Simulation summary

Task: estimate the DFT-HSE06 result for Fe on Al's site in zinc-blende AlP (F-43m) (remark: this method missed its lab check on levels).
Answer: emission width at 300 K (hole capture at charge -1) 0.24 eV

Q: What does DFT-HSE06 give for the point defect Ar_i in 3C-silicon carbide (remark: the carriers may be the host's own; a lower state may be missing; this method missed its lab check on levels)?
A: The emission width at 300 K (hole capture at charge +1) is 0.39 eV.

Q: What does DD-RSH-CAM give for the point defect Ta_Al in alpha-aluminum trifluoride?
A: The emission width at 300 K (electron capture at charge +2) is 0.98 eV.

Task: estimate the DFT-HSE06 result for Sn on P's site in zinc-blende InP (F-43m) (remark: not checked against measurements).
Answer: emission width at 300 K (electron capture at charge 0) 0.30 eV

Q: What does DFT-HSE06 give for the point defect Au_Al in aluminum nitride?
A: The emission width at 300 K (electron capture at charge -1) is 0.57 eV.

Q: What does DD-RSH-CAM give for the point defect Mn_B in h-boron nitride (P6_3/mmc) (remark: this method missed its lab check on levels)?
A: The emission width at 300 K (hole capture at charge -1) is 0.61 eV.

Task: estimate the DD-RSH-CAM result for the point defect Cl_i in rutile stannic oxide (remark: a lower state may be missing; a charge may not be stable; this method missed its lab check on levels).
Answer: emission width at 300 K (hole capture at charge -1) 0.78 eV

Task: estimate the DFT-HSE06 result for the point defect N_O in bixbyite indium sesquioxide (remark: not checked against measurements).
Answer: emission width at 300 K (hole capture at charge -1) 0.57 eV

Q: What does DD-RSH-CAM give for the point defect Al_Ti in rutile titania (remark: this method missed its lab check on levels)?
A: The emission width at 300 K (electron capture at charge 0) is 0.80 eV.

Task: estimate the DD-RSH-CAM result for the point defect Cl_As in zinc-blende boron arsenide.
Answer: emission width at 300 K (electron capture at charge +1) 0.18 eV

Task: estimate the DD-RSH-CAM result for the point defect La_Al in Al7GaN8 (Cm) (ordered alloy, Wyckoff position 2a, coordinated by 4 N at an average distance of 1.90 Å).
Answer: emission width at 300 K (electron capture at charge +1) 0.59 eV

Task: estimate the DFT-HSE06 result for interstitial Ti in zinc-blende AlAs (F-43m) (remark: a lower state may be missing; this method missed its lab check on levels).
Answer: emission width at 300 K (electron capture at charge +2) 0.23 eV

Task: estimate the DFT-HSE06 result for the point defect Ta_Zr in zirconium oxide (Pca2_1) (remark: this method missed its lab check on levels).
Answer: emission width at 300 K (hole capture at charge 0) 0.67 eV

Q: What does DD-RSH-CAM give for the point defect Al_Li in LiNbO3-type lithium tantalate?
A: The emission width at 300 K (hole capture at charge +1) is 0.67 eV.

Task: estimate the DFT-HSE06 result for a copper-for-boron substitution in cubic boron monophosphide (remark: this method missed its lab check on levels).
Answer: emission width at 300 K (electron capture at charge 0) 0.25 eV

Q: What does DD-RSH-CAM give for the point defect Fe_i in magnesia (remark: a lower state may be missing; this method missed its lab check on levels)?
A: The emission width at 300 K (hole capture at charge +1) is 0.82 eV.

Q: What does DFT-HSE06 give for Mo on Y's site in rhombohedral YOF (R-3m)?
A: The emission width at 300 K (electron capture at charge +2) is 0.83 eV.

Task: estimate the DD-RSH-CAM result for the point defect Ta_i in zinc-blende cadmium(II) sulfide (remark: a lower state may be missing; this method missed its lab check on levels).
Answer: emission width at 300 K (hole capture at charge +3) 0.48 eV

Q: What does DFT-HSE06 give for interstitial Zn in alpha-Si3N4 (P31c) (remark: a lower state may be missing; this method missed its lab check on levels)?
A: The emission width at 300 K (electron capture at charge +2) is 0.67 eV.

Task: estimate the DD-RSH-CAM result for the point defect Ir_In in indium gallium zinc oxide (R3m).
Answer: emission width at 300 K (electron capture at charge +2) 0.65 eV

Task: estimate the DD-RSH-CAM result for Ru on Al's site in rhombohedral LaAlO3 (R-3c).
Answer: emission width at 300 K (hole capture at charge 0) 0.70 eV

Task: estimate the DFT-HSE06 result for H on Ge's site in GeSi3 (P-4m2) (an ordered alloy) (remark: may be too deep; this method missed its lab check on levels).
Answer: emission width at 300 K (hole capture at charge -1) 0.29 eV

Task: estimate the DD-RSH-CAM result for the point defect Ti_Hf in HZO (P-1) (alloy with ordered site occupancies) (remark: this method missed its lab check on levels).
Answer: emission width at 300 K (hole capture at charge -1) 0.72 eV

Task: estimate the DFT-HSE06 result for the point defect B_Ga in β-gallia (C2/m) (4i Wyckoff site, 4 O neighbours, mean distance 1.85 Å).
Answer: emission width at 300 K (electron capture at charge +1) 0.85 eV

Task: estimate the DFT-HSE06 result for the point defect Cr_i in rhombohedral barium titanium oxide (remark: a lower state may be missing; this method missed its lab check on levels).
Answer: emission width at 300 K (electron capture at charge +3) 0.66 eV

Task: estimate the DD-RSH-CAM result for the point defect Li_Si in silicon.
Answer: emission width at 300 K (hole capture at charge -1) 0.22 eV

Q: What does DD-RSH-CAM give for the point defect B_Se in 2H-tungsten diselenide?
A: The emission width at 300 K (electron capture at charge 0) is 0.19 eV.

Task: estimate the DD-RSH-CAM result for the point defect B_O in alpha-aluminium oxide.
Answer: emission width at 300 K (electron capture at charge +3) 1.00 eV

Q: What does DD-RSH-CAM give for Co on Al's site in YAl3N4 (Cm) (an ordered alloy, on the 2a site with 4 N neighbours at a mean 1.96 Å) (remark: this method missed its lab check on levels)?
A: The emission width at 300 K (electron capture at charge 0) is 0.62 eV.

Task: estimate the DD-RSH-CAM result for Nb on Hf's site in HfO2 (Pca21) (remark: this method missed its lab check on levels).
Answer: emission width at 300 K (hole capture at charge 0) 0.70 eV

Q: What does DD-RSH-CAM give for Cl on S's site in 2H-WS2 (P63/mmc) (remark: this method missed its lab check on levels)?
A: The emission width at 300 K (hole capture at charge 0) is 0.35 eV.

Task: estimate the DFT-HSE06 result for the point defect As_N in Al7InN8 (Cm) (ordered alloy, Wyckoff position 2a, coordinated by 4 Al at an average distance of 1.94 Å).
Answer: emission width at 300 K (electron capture at charge +1) 0.56 eV